MgNiCuIn [F-43m, no. 216] | DFT (r2SCAN) | atomic volume 14.9 Å³/atom
Cu2AgAu2Ga2 [C2/m, no. 12] | DFT (r2SCAN) | atomic volume 15.2 Å³/atom
Zr8Rh3Cu [P4/mmm, no. 123] | DFT (r2SCAN) | atomic volume 19.3 Å³/atom
Hg2OsF8 [P-1, no. 2] | DFT (r2SCAN) | atomic volume 14.7 Å³/atom
K3AuH4 [Pmmn, no. 59] | DFT (r2SCAN) | atomic volume 18.5 Å³/atom
Sr3Zn2 [Immm] | DFT (r2SCAN) | atomic volume 36.9 Å³/atom
ErYO2Te [P21/m, no. 11] | DFT (r2SCAN) | atomic volume 20.0 Å³/atom
Ir2PdZn6 [P-31m, no. 162] | DFT (r2SCAN) | atomic volume 13.7 Å³/atom
SrAu9Al2 [I41/amd] | DFT (r2SCAN) | atomic volume 18.9 Å³/atom
La8O3N4 [C2/m, no. 12] | DFT (r2SCAN) | atomic volume 19.1 Å³/atom
HgCrAsO6 [P312, no. 149] | r²SCAN+U | atomic volume 11.4 Å³/atom
CsErNb6Br18 [P-31c, no. 163] | r²SCAN+rVV10 | atomic volume 28.3 Å³/atom
K2In3Cl8 [C2/m, no. 12] | r²SCAN+rVV10 | atomic volume 28.0 Å³/atom
La6Mg2FeCo [R3m, no. 160] | DFT (r2SCAN) | atomic volume 30.9 Å³/atom
CaCo3P2 [C2/m, no. 12] | DFT (r2SCAN) | atomic volume 13.2 Å³/atom
K3Na2TeO6 [C2/m, no. 12] | DFT (r2SCAN) | atomic volume 14.9 Å³/atom
CaLaY2Fe [P4/mmm, no. 123] | DFT (r2SCAN) | atomic volume 32.7 Å³/atom
AcP2 [Cc, no. 9] | r²SCAN+rVV10 | atomic volume 25.2 Å³/atom
FeIr2 [I4/mmm] | DFT (r2SCAN) | atomic volume 13.5 Å³/atom
KLiCN2 [P2/c] | DFT (r2SCAN) | atomic volume 13.7 Å³/atom
Na3CoMn3S8 [R-3m, no. 166] | DFT (r2SCAN) | atomic volume 18.6 Å³/atom
MnCoRhZn [F-43m, no. 216] | DFT (r2SCAN) | atomic volume 12.9 Å³/atom
EuAlF5 [Immm, no. 71] | DFT (r2SCAN) | atomic volume 15.0 Å³/atom
NiRh6Al5 [Cmmm] | DFT (r2SCAN) | atomic volume 13.1 Å³/atom